Computed values

| Compound | Space group | System | Functional | Remark | Result |
|---|---|---|---|---|---|
| FeRh2S4 | P-1 | +1% uniaxial strain along [001] | hybrid DFT (HSE06) | - | net moment 0.00 μB/atom |
| K2Se5 | C2/m | at 1 GPa | DFT-LDA | - | mean electron mass 0.37 m_e |
| GaKOS | Pmm2 | lattice fixed to that of KGaOSe | DFT (r2SCAN) | - | mean distance to the nearest neighbour 2.227 Å; mean distance from the S site to its 2 nearest neighbours 2.334 Å |
| O8Sr3Ta2 | R-3m | - | mBJ | - | calculated band gap 6.24 eV |
| Cu3TaTi2 | Cmmm | - | PET-MAD-S 1.6 (machine-learned potential) | - | bulk modulus 140 GPa |
| C52H46S4 | P-1 | - | HSE06+D3 | - | calculated smallest direct gap 2.673 eV |
| AlMnPt | P63/mmc | - | DFT-LDA | - | density of states within about 0.2 eV of the Fermi level 0.681 states/eV per atom; spin polarisation near the Fermi level -41.18 %; largest spin moment on one atom 3.147 μB |
| ScZrCoSi2 | C2/m | - | TPSS | - | density of states within about 0.2 eV of the Fermi level 0.554 states/eV per atom |
| Fe3Pd3Pt2 | P-4m2 | lattice fixed to that of Fe3Pt2Ni3 | DFT (PBEsol) | - | net moment 1.18 μB/atom |
| KNi2Se2 | I4/mmm | lattice fixed to that of KNi2S2 | SevenNet-l3i5 (machine-learned potential) | - | bulk modulus 44 GPa |
| Hg2PbSe2Te | P3m1 | - | DFT (PBEsol) | - | volume 26.0 Å³/atom |
| HfW3N2 | P4mm | - | PET-OMat-S (machine-learned potential) | - | shear modulus (Hill average) 132.3 GPa; Young's modulus (Hill average) 344.3 GPa; elastic constant C11 416.9 GPa; elastic constant C12 240.0 GPa; elastic constant C13 197.8 GPa; elastic constant C33 491.9 GPa |
| CdMg7S6Se2 | P3m1 | - | HLE16 | - | hole mass (harmonic mean over directions) 1.046 m_e |
| CuFe2MoPt4 | P4/mmm | +1.5% equibiaxial strain in (001) | DFT (r2SCAN) | - | density of states within about 0.2 eV of the Fermi level 0.573 states/eV per atom; spin polarisation near the Fermi level -24.42 %; largest spin moment on one atom 3.296 μB; energy relative to the unstrained cell 6.113 meV/atom; mean in-plane stress, positive in tension 4.488 GPa |
| Co9Cu5 | Amm2 | +3.6% equibiaxial strain in (001) | SevenNet-0 (machine-learned potential) | - | energy relative to the unstrained cell 15.81 meV/atom; mean in-plane stress, positive in tension 5.977 GPa |
| AsCrCu5 | P4/mmm | - | DFT (r2SCAN) | not the ground state | net moment 0.59 μB/atom |